[r2SCAN meta-GGA] Co2WGa (Fm-3m): ΔEf = 0.0 eV atom⁻¹
[r²SCAN+rVV10] Mg3Te4 (magnesium telluride) (R-3m, #166): ΔEf = -0.7 eV atom⁻¹
[r2SCAN meta-GGA] Au12Ti28Si2C21 (P-1, #2): ΔEf = -0.8 eV atom⁻¹
[r2SCAN meta-GGA] Fe5SiB2 (I4/mcm, #140): ΔEf = -0.3 eV atom⁻¹